Calculated properties

β-phase Si₃N₄ (0001) surface functionalized with NH₂ at 6.0 groups/nm² and NH at 6.0 groups/nm², etch step (*N)2(*NH)SiCl + H2O(g) → (*N)2SiCl(OH)···*NH2 (H2O adding across the Si-N back bond (to *NH)), 1.50 nm² surface cell
functional: HSE06-D3(BJ)//r2SCAN+rVV10 with a ωB97M-V cluster correction
remark: not checked against measurements
adsorption energy before reaction (negative if bound): -0.39 eV

anatase (titanium(IV) oxide), nitrogen at the oxygen position, charge 0, spin 1/2, about C2v symmetry, nucleus: O with 3 Ti at 1.92 to 2.00 Å, 4.07 Å from the atom with the most spin
functional: DD-PBE0 on HSE06 geometries
remark: this charge is never the stable one
isotropic ¹⁷O hyperfine coupling a: 1.38 MHz
axial ¹⁷O hyperfine coupling b (A∥ = a + 2b): -0.08 MHz
quadrupole coupling eQVzz/h of ¹⁷O: -1.22 MHz
net spin on the atom (in its Voronoi cell): -0.002 electrons

wurtzite GaN [P63mc], Cu on Ga's site, net spin 2 μB at charge 0 and 1 μB at charge -1
functional: HSE06 hybrid DFT
remark: the carrier changes its orbital on the way; from an extrapolated curve; such barriers missed their lab check, and real ones can be far lower
classical capture barrier from the configuration-coordinate curves (electron capture at charge 0): 1.74 eV
classical capture barrier from the configuration-coordinate curves (hole capture at charge -1): 0.23 eV

Zn–F bond scission of ZnF* to Zn* + F* over Rh(111)
functional: rev-vdW-DF2
remark: this method puts whole depositions too far uphill
reaction energy (each species adsorbed separately): 0.58 eV

a-Al₂O₃ with a surface OH coverage of 7.2 per nm², reaction OctSH → C8H17S* + H* (by S-H scission; OctSH = 1-octanethiol), 2.22 nm² supercell
functional: r2SCAN+rVV10
remark: not checked against measurements; one patch of a glass that a learned potential made; the slab has a lower form
reaction energy (from the separated reactants to the adsorbed products): -0.71 eV

polar orthorhombic (Pca21) Hf0.5Zr0.5O2 with Ti on 6.25% of the cation sites, (111) film at -3% biaxial strain, one quasi-random Hf15Zr15Ti2O64 cell, uniform polarization reversal with oxygen crossing the cation planes, through Pbcm
functional: HSE06 on r2SCAN+rVV10 geometries
remark: not checked against measurements
switching barrier: 130.8 meV per formula unit

gas-phase dissociation pyrrole → C4H4N (SMILES C1=C[N]C=C1) + H
functional: B2GP-PLYP-D3(BJ)//ωB97X-D3(BJ)
remark: not checked against measurements
bond dissociation energy at 0 K: 4.03 eV

second transition state in the aqueous cleavage of the Al-O bond of Al(OH)2(H2O)-OAl(OH)2(H2O) (a cluster model of Al2O3) by acetic acid, 3 further explicit waters, etchant at 1 mol/L, a path on which the metal first binds the new group; at this point: Al-O breaks
functional: ωB97M-V/SMD//B3LYP-D4
Al-O Wiberg bond order (bond to the leaving group): 0.14
intrinsic atomic orbital charge on the central Al: 1.55 e
intrinsic atomic orbital charge on the leaving O: -0.92 e

rutile TiO₂ codoped with 1 Ca_Ti and 2 F_O per 8 f.u., most stable ordering identified (P1), optimized at zero stress, undistorted rutile axes labeled so that a ≤ b
functional: DFT-LDA
remark: the same calculation in r2SCAN+rVV10 missed its lab check; the cell is polar, so this may be a frozen ferroelectric's response; undoped rutile TiO2 comes out much too soft
soft-mode frequency along a: 96 cm-1
soft-mode frequency along b: 96 cm-1
soft-mode frequency along c: 136 cm-1
soft-mode share of the ionic permittivity along a: 0.12
soft-mode share of the ionic permittivity along b: 0.13
soft-mode share of the ionic permittivity along c: 0.11

wurtzite Ga₀.₇₅Sc₀.₂₅N:O with 12.5% anion-site substitution and 4.17% of cation sites vacant for charge compensation, zero stress, single Ga₃₄Sc₁₂N₄₂O₆ SQS, lowest-energy unconstrained switching path found, 48 f.u. reversed
functional: DFT (PBEsol)
remark: not checked against measurements
switching barrier: 76.5 meV per formula unit

C [Fd-3m], O on C's site, charge -2, no free-carrier scattering
functional: HSE06 (partly with r2SCAN force constants) + T-matrix and Boltzmann transport
remark: the same calculation in r2SCAN missed its lab check on dopants that give free carriers; from a small supercell, whose images affect the defect strongly
threshold defect concentration (lowering the lattice thermal conductivity at 300 K by 10%): 1.7e+18 cm⁻³
threshold defect concentration (lowering the lattice thermal conductivity at 300 K by 50%): 2.4e+19 cm⁻³

gas-phase dissociation BMe2Et → BMe2 + C2H5
functional: B2GP-PLYP-D3(BJ)//ωB97X-D3(BJ)
remark: not checked against measurements
bond dissociation energy at 0 K: 4.16 eV

α-AlF₃(01-12) at the pentacoordinated surface site, reaction Al* + 3 F* + 2 NMe3(g) → Al vacancy + AlF3(NMe3)2(g) at a top Al atom (originally bonded to 5 F), 1.92 nm² surface cell
functional: ωB97M-V//r2SCAN+rVV10
remark: not checked against measurements
overall reaction energy per atom removed: 2.35 eV

gas-phase insertion pathway from MoCl₅ + SiF₂ to Mo(SiClF₂)Cl₄
functional: ωB97X-D3(BJ)
Mo-Cl distance (reacting bond in the first reactant): 2.28 Å
Mo-Cl Mayer bond order (reacting bond in the first reactant): 1.13
Hirshfeld charge on the Mo in the first reactant: 0.65 e

gas-phase ion-pair formation e⁻ + tBuF → CH3CFCH3⁺ + CH3⁻ + e⁻, parent molecule: tert-butyl fluoride
functional: PBE0-D3(BJ)//ωB97X-D3(BJ)
remark: not checked against measurements
thermochemical threshold energy at 0 K: 10.81 eV

aqueous cleavage of the Si-O bond of Si(CH3)3-OSi(OH)3 (a cluster model of a silylated oxide or low-k film) by H3PO4 with H3O⁺, 3 additional explicit water molecules, 1 M preassociated etchant, direct pathway without adduct formation
functional: ωB97M-V/SMD//B3LYP-D4
remark: this method missed its lab check
Gibbs energy of the reactant complex relative to the separated reactants (25 °C): 18.8 kJ/mol
Gibbs energy of the transition state relative to the separated reactants (Si-O forms, Si-O breaks and 2 H transfers, 25 °C): 92.3 kJ/mol
Gibbs energy of the product complex relative to the separated reactants (25 °C): 9.2 kJ/mol